Simulation summary

When solid Cu3(C11H24N3)2(NMe2) (C11H24N3 has SMILES CN(C)C(=NC(C)(C)C)[N-]C(C)(C)C) (molecular crystal, space group P21/c, 4 formula units per primitive cell) is calculated with rev-vdW-DF2, the average Cu-N bond distance is 1.889 Å, the average bridged Cu–Cu distance is 2.669 Å, the min. intermol. H-H dist. is 2.01 Å, the shortest non-bonded C...H distance between molecules is 2.79 Å, the min. intermol. C-C dist. is 3.54 Å and the shortest non-bonded Cu...C distance between molecules is 3.65 Å.
When the polar Pca2₁ phase of HfO2 doped with N on 3.12% of anion sites and compensated by vacancies on 1.56% of O sites (film orientation: (001), biaxial strain: -2%, cell: Hf32O61N2, single domain, long axis: 1, polarization direction (fluorite reference): 3) is calculated with LDA (remark: not checked against measurements), the clamped-film piezoelectric coefficient d33,f along the film normal is -1.46 pm/V.
We ran LAK ΔSCF on r²SCAN geometries on an In atom (with a share of the trapped electrons; neighbours O at 2.16, 2.19, 2.25 and 2.35 Å; nearest metal Zn at 2.81 Å; 1.76 Å from the defect) at an O vacancy (charge 0; the missing O was bonded to 2 In and 2 Zn; nearest metals Zn at 1.4 Å, In at 1.8 Å, Zn at 1.9 Å, In at 2.5 Å and In at 3.5 Å) in In-Ga-Zn oxide (amorphous, 2:1:3 metal atomic ratio) (remark: not checked against measurements; a learned potential made the glass) and found that its In 3d core-level binding energy shift relative to the In average in the defect-free film is 0.03 eV.
We ran RPBE//r²SCAN+rVV10 on initially bare Ta(110), after adsorbing 26.1 O per nm² (0.92 nm² cell) (remark: a rebuilt layer, which a real surface needn't reach; r2SCAN+rVV10 missed its lab check on level shifts) and found that its Φ is 4.80 eV and its work function shift with respect to the unmodified surface is 0.17 eV.
When Te_Si–Zn_Si in Si (charge +1, spin 1/2, about Cs symmetry, nucleus: Si with 4 Si at 2.36 to 2.37 Å, 2.36 Å from the atom with the most spin, mean of 2 alike) is calculated with HSE06 (remark: probably depends on the cell's size; the isotropic part lacks core polarization), the ²⁹Si A-tensor principal component of least magnitude is 1.07 MHz, the ²⁹Si hyperfine parameter A_2 (principal values ordered by magnitude) is 1.91 MHz and the largest-magnitude principal component of A(²⁹Si) is -13.3 MHz.
We ran harmonic transition-state theory on RPBE//rev-vdW-DF2 on the reaction Si2H6* → 2 SiH3* on Ru/Si-terminated CsCl-type RuSi(110) precovered with 7.2 Cl per nm² (in-plane cell area 0.97 nm²) (remark: the surface itself rearranges; the layer rearranges into a higher form than its reference, and a lower one may exist; any barrier to entering the layer is left out) and found that its log10 of the unblocked reaction probability per gas-surface encounter at 300 °C (no blocking by the layer) is -10.8.
We ran HISS on Cu on B's site in BN (F-43m) (net spin 3 μB at charge +1 and 2 μB at charge 0) (remark: such values missed their lab check) and found that its spectral width of the emission at T = 0 K (e⁻ capture, initial q = +1) is 0.49 eV.
We ran PBEsol on r²SCAN+rVV10 geometries on a slab of Pca2_1 Hf0.5Zr0.5O2(111) in contact on both sides with the (111) surface of short-circuited platinum electrodes (6 cation planes thick, ordered alloy, fcc Pt strained to fit the film, abrupt single-domain model, polarization counted from cubic fluorite, with Si in place of all the outermost cations at its top interface, polarized away from the top interface) (remark: not checked against measurements; an electrode reconstructed; rough, as the potential in the film isn't linear; the film became distorted at an interface; an electrode reconstructed in the reference capacitor) and found that its top-interface CBO shift from the stoichiometric-interface value is 1.06 eV.